Calculated properties

rev-vdW-DF2//r2SCAN+rVV10 predicts that the reaction TiBr4 → TiBr3* + Br* on clean TiN (100) facet (slab cell with a surface area of 1.16 nm²) (remark: not checked against measurements) has an energy change of reaction from isolated reactants to adsorbed products of -2.87 eV.
rev-vdW-DF2//r2SCAN+rVV10 predicts that the reaction O-H* + GeCl4 → O-GeCl3* + HCl on a-HfO<sub>2</sub> with an OH site density of 6.7 sites/nm² (slab cell with a surface area of 1.19 nm²) (remark: not checked against measurements; one patch of a glass that a learned potential made) has an energy change of reaction from isolated reactants to adsorbed products of -0.61 eV, an energy of the separated products relative to the separated reactants of -0.30 eV and an energy required to desorb the gaseous product of 0.31 eV.
optB88-vdW//r2SCAN+rVV10 predicts that the reaction Cl* + Hf(MeCp)2Me(OMe) → OMe* + Hf(MeCp)2MeCl (Hf(MeCp)2Me(OMe) = methoxo(methyl)bis(methylcyclopentadienyl)hafnium) on Cl-terminated α-cristobalite SiO<sub>2</sub>(101) (4.9 Cl/nm²) (slab cell with a surface area of 1.63 nm²) (remark: not checked against measurements) has an energy change of reaction from isolated reactants to adsorbed products of -1.31 eV, an energy of the separated products relative to the separated reactants of -0.71 eV and an energy required to desorb the gaseous product of 0.61 eV.
rev-vdW-DF2//r2SCAN+rVV10 predicts that the reaction Ru(EtCp)2 → C14H17Ru* + H* (by C-H scission; Ru(EtCp)2 = bis(ethylcyclopentadienyl)ruthenium) at a full inhibitor layer of p-toluidine (bound by toluidine → C7H8N* + ½ H2; 1.9 per nm²), less one molecule per cell, on clean Ru(0001) surface (slab cell with a surface area of 1.57 nm²) (remark: not checked against measurements) has an energy change of reaction from isolated reactants to adsorbed products of -1.74 eV.
rev-vdW-DF2//r2SCAN+rVV10 predicts that the reaction C4H9S* → C4H9* + S* at a full inhibitor layer of butanethiol (bound by BuSH → C4H9S* + ½ H2; 5.9 per nm²) on clean Mo(110) surface (slab cell with a surface area of 1.54 nm²) (remark: r2SCAN+rVV10 missed its lab check on layers' densities and losses; the products may lie far above their lowest places) has a ΔE<sub>rxn</sub> (adsorbed products) of -0.23 eV.